When the reaction O-H* + MoCl5 → O-MoCl4* + HCl at a full inhibitor layer of methanesulfonic acid (bound by MeSO3H + OH* → CH3SO3* + H2O; 3.4 per nm²) on amorphous SiO₂ film surface with an areal OH density of 4.1/nm² (simulation cell cross-section 1.45 nm²) is calculated with r2SCAN+rVV10 (remark: not checked against measurements; one patch of a glass that a learned potential made; the slab has a lower form), the reaction energy (from the separated reactants to the adsorbed products) is 1.61 eV and the reaction energy (from the separated reactants to the separated products) is 1.13 eV.
When B on C's site in 3C-SiC (F-43m) (3C polytype, charge 0, spin 1/2, about C1 symmetry, nucleus: Si with 3 C at 1.89 to 1.90 Å and 1 B at 1.92 Å, 1.92 Å from the atom with the most spin) is calculated with HSE06 (remark: the isotropic part lacks core polarization), the isotropic ²⁹Si hyperfine coupling a is 21.1 MHz and the axial ²⁹Si hyperfine coupling b (A∥ = a + 2b) is -0.21 MHz.
We ran scalar-relativistic r2SCAN on the isolated neutral Be–Zn diatomic system (lowest of the calculated electronic states) and found that its highest occupied orbital energy (0.1 Å apart) is -6.41 eV, its highest occupied orbital energy (0.125 Å apart) is -6.42 eV, its highest occupied orbital energy (0.15 Å apart) is -6.50 eV, its highest occupied orbital energy (0.2 Å apart) is -6.66 eV, its highest occupied orbital energy (0.25 Å apart) is -6.55 eV and its highest occupied orbital energy (0.3 Å apart) is -6.53 eV.
We ran LAK on r2SCAN geometries on an In atom (bonded to 5 O at 2.13 to 2.21 Å) in a-InGaZnO₄ (cooling rate 270 K/ps) (pristine, quenched model 8) (remark: such values missed their lab check, which had only other elements; a learned potential made the glass; the sign means little, as η is near 1) and found that its quadrupole coupling C_Q of ¹¹⁵In is 235 MHz.
We ran harmonic transition-state theory on r2SCAN+rVV10//rev-vdW-DF2 on the conversion of adsorbed CHCHO and adsorbed oxygen into adsorbed CHCO and adsorbed OH on Mo(111) (remark: the same calculation in rev-vdW-DF2 missed its lab check on barriers) and found that its log10 of the forward rate constant in s⁻¹ (200 °C, per site at unit coverages) is -0.7, its log10 of the forward rate constant in s⁻¹ (300 °C, per site at unit coverages) is 1.6, its log10 of the forward rate constant in s⁻¹ (400 °C, per site at unit coverages) is 3.3 and its log10 of the backward rate constant in s⁻¹ (300 °C, per site at unit coverages) is 1.6.
When an interstitial chlorine atom in titanium nitride TiN (Fm-3m) (a further low-energy defect structure, host N dislodged to an off-lattice position by Cl taking its site, 6 Ti and 10 N around the Cl atom, which lies 0.13 Å from the closest ideal N site) is calculated with r2SCAN, the vibrational energy ħω of Cl in the fixed host (lowest of three modes) is 38 meV, the vibrational energy ħω of Cl in the fixed host (middle of three modes) is 43 meV and the vibrational energy ħω of Cl in the fixed host (highest of three modes) is 45 meV.
We ran PBEsol on the band of the rock of SbH2 bonded to Si (one mode per cell) at the reacting site after the step SbH3(g) → SbH2* + H* (at the two atoms of one dimer (bare Si and bare Si)) on adsorbate-free Si(001)-(2x1) (supercell cross-section 2.4 nm²) (remark: not checked against measurements; the product may have lower forms; rough, from few k-points) and found that its infrared intensity (per cell, summed over both in-plane directions) is 19 km/mol.
We ran HSE06 on a vacancy of Ga next to a vacancy of N in wurtzite GaN (P63mc) (net spin 1 μB at charge +1 and 0 μB at charge 0) (remark: the carrier changes its orbital on the way; from an extrapolated curve; such barriers missed their lab check, and real ones can be far lower) and found that its classical capture barrier from the configuration-coordinate curves (hole capture at charge 0) is 0.22 eV.
When one CO molecule in amorphous SiCN:H with a hydrogen content of 39 at.% (simulation cell Si₃₆N₂₂C₂₈H₅₄) (lowest-energy solute site in one amorphous cell, centred 2.4 Å from the nearest atom of the solute-free host, minimum solute–host separation r(C–H) = 2.45 Å) is calculated with PBE0-D3(BJ) on r2SCAN+rVV10 geometries (remark: not checked against measurements; the glass is a bond-switching model; for the intact gas, which may also react with the glass), the solution energy (from the free gas, negative if bound) is -0.19 eV.
When an O vacancy near the interface of Al2O3 on Al0.25Ga0.75N(0001) (1.1 Å into the amorphous Al2O3 from interface 2, the N face, (000-1), of Al0.25Ga0.75N against Al2O3, at a site bonded to 3 Al, Fermi level at the VBM of Al0.25Ga0.75N, against O2 molecules) is calculated with r2SCAN (remark: one site in one model; the defect moves or rebonds away from this site; not checked against measurements), the formation energy (charge +1) is 5.11 eV, the formation energy (charge 0) is 6.07 eV and the formation energy (charge -1) is 9.38 eV.
We ran r2SCAN+rVV10 on polar orthorhombic (Pca21) Hf0.5Zr0.5O2 with Gd on 6.25% of the cation sites and compensating vacancies on 1.56% of the O sites ((111) film at 0% biaxial strain, one quasi-random Hf15Zr15Gd2O63 cell, single domain, axis 1 the long one and 3 along the polarization as counted from fluorite) (remark: not checked against measurements) and found that its piezoelectric constant e33 is -1.45 C/m², its piezoelectric constant e31 is -1.34 C/m², its piezoelectric constant e32 is -1.61 C/m², its piezoelectric constant e15 is -0.19 C/m² and its piezoelectric constant e24 is 0.66 C/m².
When intermetallic Li₂CdPb (F-43m) (relaxed using the r2SCAN functional) is calculated with HSE06 + Boltzmann transport with a constant relaxation time (remark: the same calculation in r2SCAN missed its lab check on Hall coefficients for a constant mean free path; the lattice has imaginary phonons at 295 K in one or more functionals), the ordinary weak-field Hall coefficient at 295 K (negative if electron-like) is -0.220 ×10⁻¹⁰ m³/C.
We ran CCSD(T)//ωB97X-D3(BJ) on the gas-phase dissociation C2H5F → CH2F + CH3 (parent molecule: fluoroethane) (remark: not checked against measurements) and found that its bond dissociation energy at 0 K is 3.91 eV.
We ran r2SCAN+rVV10 on a Ruddlesden-Popper Sr₄Ti₃O₁₀ supercell (2 f.u.) containing 1 Al and 1 Nb on the Ti sublattice (lowest arrangement found, stress-free, space group Cmmm) (remark: not checked against measurements) and found that its effective coordination number of Ti is 6, its largest displacement of Ti from its ideal site is 0.10 Å, its mean bond length of Al is 1.918 Å, its shortest bond of Al is 1.907 Å, its effective coordination number of Al is 6 and its largest displacement of Al from its ideal site is 0.00 Å.
When an inhibitor layer of trichloro(propyl)silane (bound by Si(nPr)Cl3 + H* → SiC3H7Cl2* + HCl) on amorphous Al2O3 with 7.2 OH per nm² (1.11 nm² cell, 0.9 molecules per nm²) is calculated with r2SCAN+rVV10 (remark: one patch of a glass that a learned potential made; the slab has a lower form), the mean length of the Si-O bonds to the surface is 1.57 Å, the mean Bader charge of a molecule's largest adsorbed fragment is 0.80 e and the change in the cell's dipole moment from the uninhibited surface (positive if its positive end points outward) is -0.08 e Å.
When (La,Y):ZrO₂, tetragonal P42/nmc, 6.25% La plus 6.25% Y cation-site substitution with compensating vacancies on 3.12% of O sites (zero external stress, random alloy modelled by one Zr₂₈La₂Y₂O₆₂ SQS) is calculated with r2SCAN+rVV10 (remark: not checked against measurements), the shortest edge of the pseudocubic cell is 5.140 Å, the middle edge of the pseudocubic cell is 5.141 Å and the longest edge of the pseudocubic cell is 5.190 Å.
We ran ωB97M-V//ωB97X-D3(BJ) on the reaction H₂SO₄(g) + e⁻ → HOSO₃⁻(g) + H(g) (parent molecule: sulfuric acid) (remark: not checked against measurements) and found that its thermochemical threshold energy at 0 K is -0.08 eV.
We ran PBE0-D3(BJ)//ωB97X-D3(BJ) on the neutral H loss channel in DEA to gaseous C₂H₃Cl leaving CHClCH⁻ as a loosely bound complex (parent molecule: chloroethylene) (remark: not checked against measurements) and found that its thermochemical threshold energy at 0 K is 1.75 eV.
We ran r2SCAN+rVV10 on tetragonal P42/nmc ZrO₂ with Ca substituting 3.12% of the cation sites and charge-compensating vacancies on 1.56% of the O sites (coherent with the (111) plane of the polar phase at -3% biaxial strain, in its own most stable orientation, one SQS supercell (Zr₃₁CaO₆₃)) (remark: this method missed its lab check; the tetragonal cell is distorted, and is tetragonal only on average) and found that its energy relative to the polar Pca21 film is -36.4 meV per formula unit.
When the gas-phase dissociative electron attachment e⁻ + RuCp(allyl) → RuCp⁻ + allyl is calculated with PBE0-D3(BJ)//ωB97X-D3(BJ) (remark: not checked against measurements; a ground state's spin is unsure), the thermochemical threshold energy at 0 K is 3.25 eV.
When a-In-Ga-O (In:Ga = 3:1) containing an H_i defect (180-atom cell, configuration 4) is calculated with r2SCAN + transition-state theory (remark: a learned potential made the glass; the activation energy is too high, to judge by measurements), the log10 of the defect's diffusivity in cm²/s (charge +1, at 100 °C) is -15.4, the log10 of the defect's diffusivity in cm²/s (charge +1, at 200 °C) is -12.6, the log10 of the defect's diffusivity in cm²/s (charge +1, at 300 °C) is -10.7 and the log10 of the defect's diffusivity in cm²/s (charge +1, at 400 °C) is -9.4.
When the aqueous cleavage of the Si-H bond of Si(GeH3)F2-H (a cluster model of SiGe) by water (3 further explicit waters, in pure water, associative path) is calculated with ωB97M-V/C-PCM//B3LYP-D4 (remark: this method missed its lab check), the Gibbs energy barrier at 25 °C (largest rise from the reactants or any minimum reached first) is 73.0 kJ/mol and the log10 of the Eyring rate per bond in s⁻¹ (25 °C, in pure water) is 0.0.
We ran r2SCAN on a free-standing wire, 0.81 nm across and running along [111], of intermetallic IrAl (Pm-3m) (20-atom Al₁₀Ir₁₀ repeat unit) and found that its share of the bulk's bonds lost in the ideal cut (bonds of up to 3.11 Å) is 31 % and its share of undercoordinated atoms in the ideal cut is 80 %.
When Cp adsorbed on Rh(111) is calculated with r2SCAN+rVV10//rev-vdW-DF2 (remark: the same calculation in rev-vdW-DF2 missed its lab check; the slab's lower magnetic state isn't used), the formation energy (against CH4(g) and H2(g)) is 4.01 eV.
We ran CCSD(T)//ωB97X-D3(BJ) on the gas-phase dissociation SiMeEt → SiMe + C2H5 (remark: not checked against measurements) and found that its bond dissociation energy at 0 K is 2.99 eV.
When the gas-phase reaction Te(OMe)2 + H2O → Te(OH)(OMe) + MeOH is calculated with ωB97M-V//PBE0-D3(BJ) (remark: not checked against measurements; the barrier from the reactants' complex may be much higher), the activation enthalpy at 298 K (one step, from separated reactants) is 49.7 kJ/mol, the Gibbs energy of activation at 298 K and 1 bar (one step, from separated reactants) is 97 kJ/mol, the Gibbs energy of activation at 500 K and 1 bar (one step, from separated reactants) is 129 kJ/mol and the Gibbs energy of activation at 700 K and 1 bar (one step, from separated reactants) is 160 kJ/mol.
We ran r2SCAN+rVV10 on polar orthorhombic (Pca21) Hf0.5Zr0.5O2 with Ga on 6.25% of the cation sites and compensating vacancies on 1.56% of the O sites ((001) film at -2% biaxial strain, one quasi-random Hf15Zr15Ga2O63 cell, uniform polarization reversal with oxygen crossing the cation planes, through Pbcm) and found that its mean travel of the anions relative to the cations is 0.730 Å and its effective charge of an anion over its travel is -1.97 e.
We ran LAK on intermetallic YNiIn₂ (Cmcm) (structure optimized with r2SCAN, axes chosen so that b > c > a) and found that its mean Fermi velocity is 5.63 ×10⁵ m/s.
We ran r2SCAN-D4//ωB97X-D3(BJ) on the product complex of the gas-phase oxygen transfer MoO2Br2 + CO → MoOBr2 + CO2 (singlet) (remark: not checked against measurements; spin-contaminated) and found that its enthalpy at 298 K relative to the separated reactants is 67.4 kJ/mol.
We ran B3LYP-D4/C-PCM with no outer waters on the aqueous species MoO₃(H₃SiO₄)₂(H₂O)²⁻ (distorted octahedral, singlet, ligand bound by 2 O, protonated at O ×6; ligand, in any protonation state: silicate) and found that its highest harmonic wavenumber is 3819 cm-1.
When the gas-phase reaction Co(iPr-amd)3 → Co(iPr-amd)2 + iPr-amd (iPr-amd: N,N'-diisopropylacetamidinato) is calculated with PBE0-D3(BJ), the shortest Co-N distance to the leaving ligand in the reactant is 1.933 Å, the longest Co-N distance to the leaving ligand in the reactant is 1.992 Å, the total Wiberg-Mayer bond order to the leaving ligand is 0.86, the Bader charge on the leaving ligand in the reactant is -0.44 e and the electronic dissociation energy to unrelaxed fragments is 286 kJ/mol.
We ran PBEsol on La-substituted wurtzite AlN (33.3% cation-site substitution) ((0001) film, equibiaxial strain -1%, one SQS realization, cell contents Al₃₂La₁₆N₄₈) (remark: the same calculation in r2SCAN+rVV10 missed its lab check) and found that its electromechanical coupling kt² is 3.1 %.